DD-r2SCAN run on bixbyite Y2O3, Ge_{Y} center, Y site in a shell of 6 O, mean radius 2.28 Å, charge states -2 and -3 with net moments of 1 μB and 0 μB respectively finished: mass-weighted displacement ΔQ between charge states -2 and -3 = 2.15 amu^½ Å, maximum ionic displacement between the -2 and -3 charge states = 0.12 Å
ωB97M-V/SMD//B3LYP-D4 run on the aqueous cleavage of the W-O bond of WO2(OH)-OWO2OH (a cluster model of WO3) by water, no further explicit waters, etchant at 1 mol/L, hydrolysis (remark: this method missed its lab check; includes the metal's uptake of water; the metal may hold too few waters; forms with a further bridge, which can be much lower, were left out) finished: E_elec(RC) rel. to isolated reactants = -41.4 kJ/mol, relative electronic energy of the W–O cleavage transition state (separated reactants as zero) = -12.8 kJ/mol, electronic energy of the exit-channel complex relative to the separated-reactant asymptote = -16.0 kJ/mol
ωB97M-V/SMD//B3LYP-D4 run on Si-N bond breaking in silicon oxynitride (modeled by the cluster Si(OSiH3)3-NHSiH3) by H2O with assistance from NH3 in aqueous solution, associative attack at 1 molar etchant, with 3 more water molecules included explicitly (remark: this method missed its lab check; in ωB97M-V/SMD it lies below a neighboring minimum, so is no barrier from that side) finished: G_rel of the 2nd TS (H transfer, 25 °C, reference: reactants at infinite separation) = 48.9 kJ/mol
r2SCAN run on Ag at the (11-24)[1-100] symmetric tilt grain boundary in hcp Ru, substituting on the most compressed Ru site, one solute atom per 0.65 nm² (remark: this method missed its lab check) finished: segregation energy relative to a substitutional site in bulk Ru (negative = favorable segregation) = -0.13 eV
ωB97M-V//r2SCAN+rVV10 run on atomic N adsorbed on Ge(100)-(2×1), with one SH and one H on each dimer, and every SH on the same side of the row, coverage 0.78 per nm² (remark: not checked against measurements; at best metastable, as a reacted form is lower in r2SCAN+rVV10; a bond of the surface opens) finished: E_slab+ads − E_slab − E_ads,free = -3.13 eV, adsorption energy using one-half the total energy of free N2 as the zero = 1.87 eV
r2SCAN run on an O vacancy near the interface of orthorhombic HfO2(100) on amorphous SiO2, 4.5 Å into the orthorhombic HfO2 from interface 1, at a site bonded to 3 Hf (remark: one site in one model; a nearby site is lower; a lower state of another sort isn't counted; the same calculation in HSE06 missed its lab check) finished: CTL (+2/+1) relative to the o-HfO2 VBM = 2.98 eV
DD-RSH-CAM run on MgAl2O4 spinel, Er_{Al} center (remark: this charge state isn't settled) finished: d_min(Er–O), q = -1 = 2.22 Å, displacement of Er from the lattice site in charge state -1 = 0.00 Å, d_min(Er–O), q = -2 = 2.22 Å, displacement of Er from the lattice site in charge state -2 = 0.26 Å
HSE06 (partly with r2SCAN force constants) + T-matrix and Boltzmann transport run on ZnO, Pd_{Zn} center, charge state +1, 3 unpaired electrons, free-carrier scattering neglected, defect concentration 1 × 10²⁰ cm⁻³, directionally averaged (remark: the same calculation in r2SCAN missed its lab check on dopants that give free carriers; leaves out scattering by the defect's spin or reorientation) finished: phonon thermal conductivity at 300 K with the defect's mass mismatch but unchanged force constants = 48.1 W/m·K